Calculated properties

r²SCAN gives WTiC2 (#194) a rigidity modulus of 233 GPa and a modulus of elasticity of 566 GPa.
r2SCAN+rVV10 predicts that Cs2Ir3Sb3 (P63/mcm) has a rigidity modulus of 24 GPa and a modulus of elasticity of 63 GPa.
r2SCAN+rVV10 predicts that Zn4Pd6Rh4CsAs4 (#123) has a rigidity modulus of 48 GPa and a modulus of elasticity of 124 GPa.
r2SCAN+rVV10 predicts that Cu2HgTeI2 (Cmc21) has a rigidity modulus of 12 GPa and a modulus of elasticity of 31 GPa.
r²SCAN predicts that TaGaCa2O6 (#14) has a rigidity modulus of 97 GPa and a modulus of elasticity of 248 GPa.
r²SCAN gives TaTiGdO6 (#14) a rigidity modulus of 81 GPa and a modulus of elasticity of 210 GPa.
r²SCAN gives pyrope (Al2Mg3Si3O12) a rigidity modulus of 94 GPa and a modulus of elasticity of 239 GPa. Measurements on it find a shear modulus of 89 GPa (pyrope, garnet, single crystal, 298 K).
r²SCAN gives Fe8TaSc3 (#115) a rigidity modulus of 83 GPa and a modulus of elasticity of 208 GPa.